Simulation summary

[DFT (r2SCAN)] CaMg₂Cu₄(100) surface (I4/mmm), slab thickness = 6.6 Å: specific surface energy = 1.24 J/m^2
[PET-OMat-S+D3(BJ) (machine-learned potential)] CsNiI₃(101̄0) surface (P6₃/mmc), slab thickness = 20.5 Å (remark: not the ground state): specific surface energy = 0.18 J/m^2
[r2SCAN+rVV10] LaScNiS₃(010) surface (P2₁/m), slab thickness = 7.5 Å: specific surface energy = 1.15 J/m^2
[DFT (r2SCAN)] Ca₄Mg(110) surface (P4̄2₁c), slab thickness = 5.0 Å: specific surface energy = 0.48 J/m^2
[PET-OMat-S (machine-learned potential)] MnPt2Cu6 (C2/m), (100) surface, 5.3 Å film (remark: not the ground state): specific surface energy = 1.69 J/m^2
[DFT (r2SCAN)] CaHgI2 (R-3m), (11-20) surface, 15.4 Å film: specific surface energy = 0.21 J/m^2
[HISS] SrN(001) surface (C2/m), slab thickness = 19.9 Å (remark: doubtful: it includes the strain energy of another functional's geometry): specific surface energy = 0.53 J/m^2
[DFT (r2SCAN)] Mn₃IrSi(110) surface (P2₁3), slab thickness = 8.8 Å (remark: doubtful): specific surface energy = 2.01 J/m^2
[hybrid DFT (HSE06)] GaGeSb(101̄1) surface (R3̄m), slab thickness = 14.5 Å (remark: doubtful: it includes the strain energy of another functional's geometry): specific surface energy = 0.68 J/m^2
[hybrid DFT (HSE06)] In₆Al₇(101̄1) surface (R3̄m), slab thickness = 9.5 Å (remark: doubtful: it includes the strain energy of another functional's geometry): specific surface energy = 0.58 J/m^2
[r2SCAN+D3(BJ)-ATM+SOC] ZrTa₂NbN₄(110) surface (P4mm), slab thickness = 8.8 Å (remark: doubtful: it includes the strain energy of another functional's geometry): specific surface energy = 1.62 J/m^2
[DFT (PBEsol)] Nb₈Mn(100) surface (I4/mmm), slab thickness = 4.8 Å: specific surface energy = 2.58 J/m^2